First-principles data

crystal & case & functional & remark & result \\
\hline
MoF$_5$* dissociation to MoF$_4$* + F* over the hexagonal MoSi$_2$(10$\bar{1}$1) surface with Si termination & - & harmonic transition-state theory on optB88-vdW//rev-vdW-DF2 & the same calculation in rev-vdW-DF2 missed its lab check on barriers; the surface itself rearranges; it probably has a faster way to split; further bonds break past the saddle & base-10 logarithm of the forward reaction rate constant in s⁻¹ at 200 °C 11.1; base-10 logarithm of the forward reaction rate constant in s⁻¹ at 300 °C 11.4; base-10 logarithm of the forward reaction rate constant in s⁻¹ at 400 °C 11.6; log10 of the site-normalized backward rate constant in s⁻¹ at unit coverages, 300 °C 6.3; log10 of the reactive sticking coefficient at 300 °C 0.0 \\
SiI$_3$OCH$_3$(ads) → SiI$_2$OCH$_3$(ads) + I(ads) on Si-terminated TaSi$_2$(10$\bar{1}$2) & - & harmonic transition-state theory on optB88-vdW//rev-vdW-DF2 & the same calculation in rev-vdW-DF2 missed its lab check on barriers & base-10 logarithm of the forward reaction rate constant in s⁻¹ at 200 °C 10.5; base-10 logarithm of the forward reaction rate constant in s⁻¹ at 300 °C 10.9; base-10 logarithm of the forward reaction rate constant in s⁻¹ at 400 °C 11.2; log10 of the reactive sticking coefficient at 300 °C -0.9 \\
the reaction SiSiSi* → Si2* + Si* on Ru(0001) & - & harmonic transition-state theory on RPBE//rev-vdW-DF2 & an adsorbate's atoms are at most weakly bonded to each other & base-10 logarithm of the forward reaction rate constant in s⁻¹ at 200 °C 10.2; base-10 logarithm of the forward reaction rate constant in s⁻¹ at 300 °C 10.6; base-10 logarithm of the forward reaction rate constant in s⁻¹ at 400 °C 10.8; log10 of the site-normalized backward rate constant in s⁻¹ at unit coverages, 300 °C 10.9 \\
surface reaction CH$_3$CC_ads → CH$_2$CC_ads + H_ads on single-crystal Cu(111) & - & harmonic transition-state theory on rev-vdW-DF2 & this method missed its lab check on barriers & base-10 logarithm of the forward reaction rate constant in s⁻¹ at 200 °C -1.0; base-10 logarithm of the forward reaction rate constant in s⁻¹ at 300 °C 1.3; base-10 logarithm of the forward reaction rate constant in s⁻¹ at 400 °C 2.9; log10 of the site-normalized backward rate constant in s⁻¹ at unit coverages, 300 °C 7.6 \\
CH$_3$C(CH$_2$)(CH$_3$)N* dissociation into CH$_3$C(CH$_3$)N* and CH$_2$* on Mo(321) & - & harmonic transition-state theory on optB88-vdW//rev-vdW-DF2 & the same calculation in rev-vdW-DF2 missed its lab check on barriers & base-10 logarithm of the forward reaction rate constant in s⁻¹ at 200 °C 4.4; base-10 logarithm of the forward reaction rate constant in s⁻¹ at 300 °C 6.0; base-10 logarithm of the forward reaction rate constant in s⁻¹ at 400 °C 7.2; log10 of the site-normalized backward rate constant in s⁻¹ at unit coverages, 300 °C 6.1 \\
reaction 2 NH* → NH2* + N* on N-terminated ε-TaN(10-11) & - & harmonic transition-state theory on optB88-vdW//rev-vdW-DF2 & the same calculation in rev-vdW-DF2 missed its lab check on barriers; a much lower path may exist & base-10 logarithm of the per-site forward rate constant in s⁻¹ at 200 °C and unit coverages -9.4; base-10 logarithm of the per-site forward rate constant in s⁻¹ at 300 °C and unit coverages -5.6; base-10 logarithm of the per-site forward rate constant in s⁻¹ at 400 °C and unit coverages -3.0; log10 of the site-normalized backward rate constant in s⁻¹ at unit coverages, 300 °C 0.0 \\
IrSi(011) surface reaction cyclo[CH(SiCl)CHCHCHCH]* → cyclo[CH(Si)CHCHCHCH]* + Cl* (silicon termination, unit cell with b < a < c) & - & harmonic transition-state theory on RPBE//rev-vdW-DF2 & the saddle is mainly another motion than the bond's breaking & base-10 logarithm of the forward reaction rate constant in s⁻¹ at 200 °C 8.7; base-10 logarithm of the forward reaction rate constant in s⁻¹ at 300 °C 9.6; base-10 logarithm of the forward reaction rate constant in s⁻¹ at 400 °C 10.2; log10 of the site-normalized backward rate constant in s⁻¹ at unit coverages, 300 °C 6.0 \\
TiSi(210) surface reaction C$_2$H$_6$* → C$_2$H$_5$* + H* (Si-terminated slab, cell edges b < c < a) & - & harmonic transition-state theory on RPBE//rev-vdW-DF2 & the reactant is unbound in this method, so this means little & base-10 logarithm of the forward reaction rate constant in s⁻¹ at 200 °C -0.5; base-10 logarithm of the forward reaction rate constant in s⁻¹ at 300 °C 1.7; base-10 logarithm of the forward reaction rate constant in s⁻¹ at 400 °C 3.2 \\
the reaction SiBrCl2* → SiBrCl* + Cl* on Si-terminated C54-TiSi2(111) & - & harmonic transition-state theory on rev-vdW-DF2 & this method missed its lab check on barriers & base-10 logarithm of the forward reaction rate constant in s⁻¹ at 200 °C 10.6; base-10 logarithm of the forward reaction rate constant in s⁻¹ at 300 °C 10.9; base-10 logarithm of the forward reaction rate constant in s⁻¹ at 400 °C 11.2; log10 of the site-normalized backward rate constant in s⁻¹ at unit coverages, 300 °C 11.3 \\
dissociation of adsorbed CHCCHCHCHC into adsorbed CCHCHCHC and adsorbed CH on the Ru/Si-terminated (110) surface of CsCl-type RuSi & - & harmonic transition-state theory on optB88-vdW//rev-vdW-DF2 & the same calculation in rev-vdW-DF2 missed its lab check on barriers; the barrier may be too low, as DFT didn't follow the whole path & base-10 logarithm of the forward reaction rate constant in s⁻¹ at 200 °C -3.0; base-10 logarithm of the forward reaction rate constant in s⁻¹ at 300 °C -0.1; base-10 logarithm of the forward reaction rate constant in s⁻¹ at 400 °C 1.8; log10 of the site-normalized backward rate constant in s⁻¹ at unit coverages, 300 °C 4.5 \\
surface reaction BCl$_2$_ads → BCl_ads + Cl_ads on single-crystal Rh(111) & - & harmonic transition-state theory on RPBE//rev-vdW-DF2 & - & base-10 logarithm of the forward reaction rate constant in s⁻¹ at 200 °C 11.8; base-10 logarithm of the forward reaction rate constant in s⁻¹ at 300 °C 12.0; base-10 logarithm of the forward reaction rate constant in s⁻¹ at 400 °C 12.2; log10 of the site-normalized backward rate constant in s⁻¹ at unit coverages, 300 °C 4.2 \\
CH$_2$CC(ads) → CHCC(ads) + H(ads) on Al-terminated Al$_3$Ta(110) & - & harmonic transition-state theory on rev-vdW-DF2 & this method missed its lab check on barriers & base-10 logarithm of the forward reaction rate constant in s⁻¹ at 200 °C 1.9; base-10 logarithm of the forward reaction rate constant in s⁻¹ at 300 °C 3.8; base-10 logarithm of the forward reaction rate constant in s⁻¹ at 400 °C 5.2; log10 of the site-normalized backward rate constant in s⁻¹ at unit coverages, 300 °C 2.3 \\
fragmentation of surface-bound MoO(H$_2$O)(NH$_2$) into surface-bound MoO(NH$_2$) and H$_2$O on the (001) face of beta-Mo$_2$N terminated by molybdenum and nitrogen & - & harmonic transition-state theory on RPBE//rev-vdW-DF2 & the saddle is mainly another motion than the bond's breaking & base-10 logarithm of the forward reaction rate constant in s⁻¹ at 200 °C 10.1; base-10 logarithm of the forward reaction rate constant in s⁻¹ at 300 °C 10.7; base-10 logarithm of the forward reaction rate constant in s⁻¹ at 400 °C 11.1; log10 of the site-normalized backward rate constant in s⁻¹ at unit coverages, 300 °C 10.5 \\
reaction of Al(N(CH$_3$)$_2$)2* with TiF$_4$* to form Al(N(CH$_3$)$_2$)2F* and TiF$_3$* on Al-terminated Al$_3$Ti(110) & - & harmonic transition-state theory on rev-vdW-DF2 & this method missed its lab check on barriers & base-10 logarithm of the per-site forward rate constant in s⁻¹ at 200 °C and unit coverages 7.0; base-10 logarithm of the per-site forward rate constant in s⁻¹ at 300 °C and unit coverages 8.0; base-10 logarithm of the per-site forward rate constant in s⁻¹ at 400 °C and unit coverages 8.7; log10 of the site-normalized backward rate constant in s⁻¹ at unit coverages, 300 °C 11.5 \\
CoCl$_2$* + SiH$_3$* → CoCl* + SiH$_3$Cl* on CoSi(100) (Co/Si termination) & - & harmonic transition-state theory on rev-vdW-DF2 & this method missed its lab check on barriers & base-10 logarithm of the per-site forward rate constant in s⁻¹ at 200 °C and unit coverages 3.3; base-10 logarithm of the per-site forward rate constant in s⁻¹ at 300 °C and unit coverages 5.1; base-10 logarithm of the per-site forward rate constant in s⁻¹ at 400 °C and unit coverages 6.3; log10 of the site-normalized backward rate constant in s⁻¹ at unit coverages, 300 °C 9.4 \\
reaction PH* → H* + P* on Ni/Si-terminated NiSi(010) (axes b < a < c) & - & harmonic transition-state theory on r²SCAN+rVV10//rev-vdW-DF2 & the same calculation in rev-vdW-DF2 missed its lab check on barriers & base-10 logarithm of the forward reaction rate constant in s⁻¹ at 200 °C 11.4; base-10 logarithm of the forward reaction rate constant in s⁻¹ at 300 °C 11.7; base-10 logarithm of the forward reaction rate constant in s⁻¹ at 400 °C 11.9; log10 of the site-normalized backward rate constant in s⁻¹ at unit coverages, 300 °C 6.9 \\
NH$_2$(ads) → NH(ads) + H(ads) on Si-terminated Mo$_3$Si(110) & - & harmonic transition-state theory on r²SCAN+rVV10//rev-vdW-DF2 & the same calculation in rev-vdW-DF2 missed its lab check on barriers & base-10 logarithm of the forward reaction rate constant in s⁻¹ at 200 °C -2.2; base-10 logarithm of the forward reaction rate constant in s⁻¹ at 300 °C 0.5; base-10 logarithm of the forward reaction rate constant in s⁻¹ at 400 °C 2.4; log10 of the site-normalized backward rate constant in s⁻¹ at unit coverages, 300 °C 3.8 \\
reaction Cu(cyclo[CH2CH2CHCHCH2CHCHCH])* → Cu* + cyclo[CH2CH2CHCHCH2CHCHCH]* on Al-terminated θ-CuAl2(001) & - & harmonic transition-state theory on RPBE//rev-vdW-DF2 & the saddle has no imaginary mode on a rigid slab; the surface itself rearranges & base-10 logarithm of the forward reaction rate constant in s⁻¹ at 200 °C 7.7; base-10 logarithm of the forward reaction rate constant in s⁻¹ at 300 °C 8.7; base-10 logarithm of the forward reaction rate constant in s⁻¹ at 400 °C 9.3 \\
reaction CH2NH* → CH2N* + H* on Si-terminated ZrSi2(021) (axes c < a < b) & - & harmonic transition-state theory on rev-vdW-DF2 & this method missed its lab check on barriers & base-10 logarithm of the forward reaction rate constant in s⁻¹ at 200 °C 3.4; base-10 logarithm of the forward reaction rate constant in s⁻¹ at 300 °C 5.2; base-10 logarithm of the forward reaction rate constant in s⁻¹ at 400 °C 6.4; log10 of the site-normalized backward rate constant in s⁻¹ at unit coverages, 300 °C 0.2; log10 of the reactive sticking coefficient at 300 °C 0.0 \\
CHCC(a) → CHC(a) + C(a) on PtSi(011) (Si termination, b < a < c) & - & harmonic transition-state theory on optB88-vdW//rev-vdW-DF2 & the same calculation in rev-vdW-DF2 missed its lab check on barriers; the surface itself rearranges & base-10 logarithm of the forward reaction rate constant in s⁻¹ at 200 °C -13.7; base-10 logarithm of the forward reaction rate constant in s⁻¹ at 300 °C -9.2; base-10 logarithm of the forward reaction rate constant in s⁻¹ at 400 °C -6.0; log10 of the site-normalized backward rate constant in s⁻¹ at unit coverages, 300 °C 2.0 \\
reaction TiCpNCl* → TiCpCl* + N* on N/Ti-terminated TiN(100) & - & harmonic transition-state theory on RPBE//rev-vdW-DF2 & - & base-10 logarithm of the forward reaction rate constant in s⁻¹ at 200 °C -15.0; base-10 logarithm of the forward reaction rate constant in s⁻¹ at 300 °C -10.1; base-10 logarithm of the forward reaction rate constant in s⁻¹ at 400 °C -6.7; log10 of the site-normalized backward rate constant in s⁻¹ at unit coverages, 300 °C 11.4 \\
cyclo[CH$_2$CH$_2$CH$_2$CHCH]* + * → cyclo[CH$_2$CH$_2$CHCHCH]* + H* on NiAl(110) (Al/Ni-terminated) & - & harmonic transition-state theory on rev-vdW-DF2 & this method missed its lab check on barriers & base-10 logarithm of the forward reaction rate constant in s⁻¹ at 200 °C 1.9; base-10 logarithm of the forward reaction rate constant in s⁻¹ at 300 °C 3.7; base-10 logarithm of the forward reaction rate constant in s⁻¹ at 400 °C 4.9; log10 of the site-normalized backward rate constant in s⁻¹ at unit coverages, 300 °C 7.5; log10 of the reactive sticking coefficient at 300 °C -8.2 \\
reaction tmeda* → CH3N(CH3)CH2CHN(CH3)CH3* + H* on Ni-terminated δ-Ni2Si(100) (axes b < a < c) & tmeda: tetramethylethylenediamine & harmonic transition-state theory on RPBE//rev-vdW-DF2 & - & base-10 logarithm of the forward reaction rate constant in s⁻¹ at 200 °C 1.3; base-10 logarithm of the forward reaction rate constant in s⁻¹ at 300 °C 3.5; base-10 logarithm of the forward reaction rate constant in s⁻¹ at 400 °C 5.0; log10 of the site-normalized backward rate constant in s⁻¹ at unit coverages, 300 °C 5.9; log10 of the reactive sticking coefficient at 300 °C -10.2 \\
surface reaction CH$_2$C(O)CHC(C)O_ads → CH$_2$C(O)CHCC_ads + O_ads on single-crystal Co(0001) & - & harmonic transition-state theory on r²SCAN+rVV10//rev-vdW-DF2 & the same calculation in rev-vdW-DF2 missed its lab check on barriers; its magnetic state may differ from rev-vdW-DF2's & base-10 logarithm of the forward reaction rate constant in s⁻¹ at 200 °C 4.0; base-10 logarithm of the forward reaction rate constant in s⁻¹ at 300 °C 5.7; base-10 logarithm of the forward reaction rate constant in s⁻¹ at 400 °C 6.8; log10 of the site-normalized backward rate constant in s⁻¹ at unit coverages, 300 °C 1.8 \\